Computed values

When a Si dangling bond back-bonded to three O atoms near the interface of SiO2 on Si0.75Ge0.25(110) strained to Si (4.3 Å into the amorphous SiO2 from interface 2) is calculated with DFT-r2SCAN (remark: one site in one model; a lower electronic state wasn't relaxed; the same calculation in HSE06 missed its lab check), the effective correlation energy U (charge 0) is 1.06 eV. When the jump of one host Ni atom into a neighboring Ni vacancy in Ni2Si in #62 (2.56 Å jump with fractional vector -0.13, 0, -0.35, from the 4c Ni site whose nearest neighbor is Si at 2.32 Å to the 4c Ni site whose nearest neighbor is Si at 2.29 Å) is calculated with RPBE + a wind-force scattering model (remark: the same calculation in r2SCAN missed its lab check; its sign is often wrong in transition metals), the electron-wind coefficient K, the wind's effective charge times the resistivity (negative if pushed along the electron flow) (current along the jump) is -232 μΩ cm. We ran HSE06-D3//r²SCAN+rVV10 on Si(OEt)4 adsorbed on Si(110), with one H on each top Si atom (coverage 0.80 per nm², intact) (remark: not checked against measurements) and found that its adsorption energy (negative if bound) is -0.71 eV. When the gas-phase reaction As(OH)3 → As(OH)2 + OH is calculated with r²SCAN-D4//PBE0-D3(BJ) (remark: not checked against measurements), the bond dissociation enthalpy at 298 K is 372.0 kJ/mol. When a surface Al atom (bonded to 5 O; 2.4 Å below the adsorbate-free surface's top heavy atom) beside intact adsorbed HfCl4 on bare amorphous Al2O3 substrate (coverage 0.90 per nm²) is calculated with HSE06 ΔSCF on r²SCAN+rVV10 geometries (remark: its lab check passed, but had no case like this; one small patch, and a learned potential made the glass; its calibration, in a metal, may not carry over; at best metastable, as a reacted form is lower), the core-level Al 2p3/2 binding energy (from the vacuum level of the adsorbate-free surface, calibrated to one measured line) is 80.28 eV. When the gas-phase reaction Ru(MeCp)(dmpd) → Ru(dmpd) + MeCp (dmpd: 2,4-dimethylpentadienyl) is calculated with PBE0-D3(BJ), the shortest Ru-C distance to the leaving ligand in the reactant is 2.165 Å, the longest Ru-C distance to the leaving ligand in the reactant is 2.233 Å, the total Wiberg-Mayer bond order to the leaving ligand is 1.51, the Bader charge on the leaving ligand in the reactant is -0.28 e and the electronic dissociation energy to unrelaxed fragments is 565 kJ/mol. We ran LAK on r²SCAN geometries on an O atom (bonded to 2 In and 1 Zn at 1.94 to 2.10 Å) (the higher in coupling of 2 such) in amorphous InGaZnO4 quenched at 3 K/ps (defect-free, quenched sample 3) (remark: such values missed their lab check; a learned potential made the glass) and found that its quadrupole coupling C_Q of ¹⁷O is 5.45 MHz. We ran a collision-limit estimate on ωB97M-V//PBE0-D3(BJ) on the gas-phase reaction GeH2(thf) → GeH2 + THF (thf: tetrahydrofuran) (remark: not checked against measurements) and found that its log10 of an upper bound on the high-pressure rate constant in s⁻¹ (200 °C) is 8.7, its log10 of an upper bound on the high-pressure rate constant in s⁻¹ (300 °C) is 10.1 and its log10 of an upper bound on the high-pressure rate constant in s⁻¹ (400 °C) is 11.0. We ran RPBE//rev-vdW-DF2 on the dissociation of adsorbed SiCl2SiCl3 to adsorbed SiCl3 and SiCl2 on Si-terminated TiSi(210) (lattice constants b < c < a) (remark: not checked against measurements) and found that its reaction energy (each species adsorbed separately) is -0.27 eV. We ran transition-state theory on HSE06-D3(BJ)//r²SCAN+rVV10 on the reaction N-H* + MoCl5 → N-MoCl4* + HCl on AlN(0001), with NH2 on three in four of the top Al atoms and NH3 on the rest (1.00 nm² cell, gas at 10 Pa) (remark: not checked against measurements; other bonds change too; the polar slab has an unscreened field) and found that its Arrhenius activation energy of desorption of the gaseous product (250 °C) is 0.36 eV and its log10 of the rate constant of desorption of the gaseous product in s⁻¹ (250 °C) is 11.1. We ran CCSD(T)//ωB97X-D3(BJ) on the gas-phase dissociative electron attachment e⁻ + IrS2 → IrS + S⁻ (remark: not checked against measurements; some of this molecule's thresholds have a large triples correction) and found that its thermochemical threshold energy at 0 K is 2.06 eV. When the reaction TiH(N(CH3)2)2Cl* → Ti(N(CH3)2)2Cl* + H* on Al-terminated Al3Ti(110) is calculated with RPBE//rev-vdW-DF2, the activation barrier from the adsorbed reactant is 0.72 eV. When splitting of CHNC(CH3)NC* into CH3C(N)NC* + CH* on the mixed aluminum/cobalt-terminated CoAl(110) surface is calculated with optB88-vdW//rev-vdW-DF2 (remark: the same calculation in rev-vdW-DF2 missed its lab check), the activation barrier from the adsorbed reactant is 0.95 eV. We ran HSE06 on r²SCAN+rVV10 geometries on the P21/c monoclinic phase of ZrO2 with Ca dopants at 3.12% of cation sites and charge-neutralizing O vacancies at 1.56% of sites (clamped to the polar phase's (111) plane at +1% biaxial strain, in its own lowest orientation, one quasi-random Zr31CaO63 cell) (remark: not checked against measurements) and found that its calculated band gap (counting any defect levels) is 5.11 eV. When the gas-phase dissociation LaH2(NH2)⁺ (rearranged) → LaH2 + NH2⁺ is calculated with ωB97M-V//ωB97X-D3(BJ) (remark: not checked against measurements), the dissociation energy at 0 K is 8.87 eV. When the ligand transfer F* + GeCl4 → Cl* + GeFCl3, which hands Cl to a top Hf atom (originally bonded to 5 F and 3 O) on F-terminated m-HfO2(-111) (18.3 F nm⁻²) (1.31 nm² cell) is calculated with transition-state theory on HSE06-D3(BJ)//r²SCAN+rVV10 (remark: r2SCAN+rVV10 missed its lab check on barriers; the products lie above the transition state; the starting site has a lower form; the surface is metastable, as it has a lower form), the log10 of the rate of crossing the barrier in s⁻¹ (from the gas at 1 Torr, per free site, 150 °C) is -7.0, the log10 of the rate of crossing the barrier in s⁻¹ (from the gas at 1 Torr, per free site, 250 °C) is -5.6, the log10 of the rate of crossing the barrier in s⁻¹ (from the gas at 1 Torr, per free site, 350 °C) is -4.6, the log10 of the rate constant of crossing the barrier in s⁻¹ (from the adsorbed state, 150 °C) is -2.4, the log10 of the rate constant of crossing the barrier in s⁻¹ (from the adsorbed state, 250 °C) is 0.2 and the log10 of the rate constant of crossing the barrier in s⁻¹ (from the adsorbed state, 350 °C) is 2.0. When interstitial Ta in β-Si3N4 in P63/m (with the pure elements as reservoirs) is calculated with DFT-HSE06 (remark: a lower state may be missing; a hybrid suits this metal reservoir poorly; not checked against measurements), the formation energy with Fermi level in mid gap is 5.80 eV, the most stable charge with Fermi level in mid gap is 2 e, the formation energy with Fermi level at valence band top (charge +3) is -0.62 eV, the formation energy with Fermi level at valence band top (charge +2) is 0.03 eV, the formation energy with Fermi level at valence band top (charge +1) is 3.16 eV and the formation energy with Fermi level at valence band top (charge 0) is 6.89 eV. When an O_{P} center in GaP (charge 0, spin 1/2, about C3v symmetry, nucleus: P with 4 Ga at 2.36 to 2.38 Å, 8.03 Å from the atom with the most spin, mean of 6 alike) is calculated with DD-PBE0 on HSE06 geometries (remark: the isotropic part lacks core polarization), the isotropic ³¹P hyperfine coupling a is 9.00 MHz and the axial ³¹P hyperfine coupling b (A∥ = a + 2b) is 0.87 MHz. We ran B3LYP-D4/C-PCM with no outer waters on [MoCl3(OH)(H2O)2]⁻(aq) (octahedral, quartet) and found that its highest harmonic wavenumber is 3807 cm-1. When an isolated neutral Be–Sb atom pair (lowest electronic state found, spin-unrestricted) is calculated with scalar-relativistic r²SCAN, the net number of unpaired spins (0.4 Å apart) is 1, the net number of unpaired spins (0.45 Å apart) is 1, the net number of unpaired spins (0.5 Å apart) is 1, the net number of unpaired spins (0.6 Å apart) is 1, the net number of unpaired spins (0.7 Å apart) is 1 and the net number of unpaired spins (0.8 Å apart) is 1. When a Cl atom (in Cl2Si; bonded to Si, and to Ir of the surface) of reacted SiHCl3 (split into Cl2Si (on Ir), H (on Ir) and Cl (on Ir)) on adsorbate-free Ir(111) (coverage 0.98 per nm²) is calculated with r²SCAN ΔSCF on r²SCAN+rVV10 geometries (remark: not checked against measurements; other products may be lower), the core-level Cl 2p3/2 binding-energy shift (relative to Cl bonded to Si in gaseous SiHCl3, after adding the adsorbate-free surface's work function) is -2.17 eV, the initial-state part of the Cl 2p3/2 shift (relative to Cl bonded to Si in gaseous SiHCl3, after adding the adsorbate-free surface's work function) is 0.89 eV and the final-state (screening) part of the Cl 2p3/2 shift (relative to Cl bonded to Si in gaseous SiHCl3, after adding the adsorbate-free surface's work function) is -3.06 eV. When cluster of 6 Ni atoms on Rh(111) (lowest heaped or upright form) is calculated with DFT-PBEsol (remark: the program warned about an electronic state), the shortest Ni-Ni distance within the cluster is 2.21 Å, the shortest distance to a surface Rh atom is 2.41 Å, the net Bader charge on the cluster is 0.53 e, the net Hirshfeld spin moment on the cluster is 4.5 μB and the adhesion energy against the free cluster frozen in this shape (positive if bound) is 11.97 eV. We ran r²SCAN + T-matrix and Boltzmann transport on an In_{Sn} center in rutile SnO2 in #136 (charge -1, no free-carrier scattering, 1e20 defects/cm³, 300 K, relaxation-time approximation) (remark: this method missed its lab check on dopants that give free carriers; the defect's scattering is probably a little low) and found that its phonon frequency (below which 50% of the heat is carried) is 2.9 THz and its phonon mean free path (below which 50% of the heat is carried) is 81 nm. When the reaction acetone → C3H6O(CH3)* (in which the surface's Si-C bond parts, with what it took from the surface in brackets) on methylated amorphous SiO2 (a model of SiOCH), with 2.8 Si-CH3 and 1.4 OH per nm² (1.45 nm² cell) is calculated with optB88-vdW//r²SCAN+rVV10 (remark: not checked against measurements; one patch of a glass that a learned potential made; the slab may have a lower form), the reaction energy (from the separated reactants to the adsorbed products) is -1.49 eV.